Calculated properties

EAM (force field) predicts that monoclinic Mo3 Pt1 (P2/m) (remark: doubtful: it relaxed to a cell whose proportions differ from the given one's by over 8%) has a lowest zone-center optical phonon frequency (negative if imaginary) of 89.41 cm⁻¹.
rVV10 predicts that In3Ga3SSe5 (Cm) (+1% biaxial strain in the (001) plane) has an atomic volume of 28.1 Å3/atom.
TASK gives κ-Co₃AlC (Pm3̄m) a mean density of states in a window of roughly ±0.2 eV centred on EF of 0.475 states/eV per atom.
HSE predicts that tetragonal Ge2 Hg1 Pd1 Y1 (I4̄m2) (remark: without LO-TO splitting) has a highest-frequency Γ mode without LO–TO splitting of 289 cm⁻¹.
r²SCAN gives cubic As1 Nb1 Os1 (F4̄3m) a calculated minimum direct energy gap of 1.665 eV.
GGA-PBEsol gives cubic Bi1 Cu1 Pb1 (F4̄3m) a C44 of 6.77 GPa, a Poisson's ratio from the Hill-averaged bulk and shear moduli of 0.392, a longitudinal sound velocity vl (polycrystalline) of 2.798 km s⁻¹, a shear sound speed (polycrystalline) of 1.178 km s⁻¹ and a Debye temperature from elastic constants of 135.7 K.
r²SCAN predicts that cubic La3 S1 Sc1 (Pm3̄m) has an atomic volume of 34.7 Å3/atom.
PET-MAD-S 1.6 (machine-learned potential) gives Al4GaP4As (Imm2) a heat of formation of -0.66 eV per atom.
GGA-PBEsol gives tetragonal Br1 I1 Na4 O1 (I4mm) a lowest zone-center optical phonon frequency (negative if imaginary) of 57.00 cm⁻¹.
MS-PBEl predicts that orthorhombic Sb1 Se1 Zr1 (Immm) has an atomic volume of 23.4 Å3/atom.
HSEsol predicts that Ta2NbRuN4 (Pmm2) has a mean density of states in a window of roughly ±0.2 eV centred on EF of 0.235 states/eV per atom.
GGA-PBEsol predicts that SrYZn (I4/mmm) has a lowest zone-center optical phonon frequency (negative if imaginary) of 61.80 cm⁻¹.
HSE gives rhombohedral B4 Bi1 P1 Sb2 (R3m) a calculated band gap of 0.80 eV.
WC predicts that cubic TiC (uniaxial [110] strain of +1.5%, laterally clamped) has a mean density of states in a window of roughly ±0.2 eV centred on EF of 0.154 states/eV per atom and a mean Fermi velocity ⟨vF⟩ of 5.495 10⁵ m/s.
PBEsol+DMFT predicts that orthorhombic NiSi (Pnma) has a maximum long-time d-shell magnetic moment in the paramagnetic phase of 0.025 μ_B, a highest instantaneous on-site magnetic moment of the d electrons of 0.973 μ_B and a quasiparticle mass renormalization of 1.105.
SCAN0 gives BaF2 (P-62m) a calculated band gap of 9.57 eV. Experiment gives BaF2 (Fm-3m) a band gap of 10.5 eV.
r²SCAN gives half-Heusler TaIrGe a heat of formation of -0.72 eV per atom.
HSE gives rhombohedral La1 S2 Sc1 (R3̄m) an atomic volume of 21.0 Å3/atom.
HSE06+BSE gives triclinic N1 O2 (P1̄) (at 2 GPa) an electron–hole binding energy of the lowest direct excitonic state of 3.469 eV.
GGA-PBEsol predicts that Cs2MoOBr5 (I4mm) (-3% biaxial strain in the (001) plane) has an atomic volume of 31.8 Å3/atom.
PET-OMat-S+D3(BJ) (machine-learned potential) gives monoclinic Br3 H3 S3 Ti1 Zr2 (Cm) a heat of formation of -1.30 eV per atom.
GGA-PBEsol gives NaF3 (R-3m) (remark: doubtful: the cell is unstable against strain in DFT) a C11 of 29.93 GPa, a C12 of 40.38 GPa, a C13 of 18.31 GPa, a C33 of 98.14 GPa and a C44 of 15.49 GPa.
AM05 predicts that orthorhombic Cr1 Ir1 Ru5 Ti1 (Amm2) (at 16 GPa) has a mean density of states in a window of roughly ±0.2 eV centred on EF of 0.964 states/eV per atom.
GGA-PBEsol predicts that tetragonal B2 C1 Se1 (I4̄2d) (fixed B₂CS cell) has a lowest zone-center optical phonon frequency (negative if imaginary) of 254.1 cm⁻¹.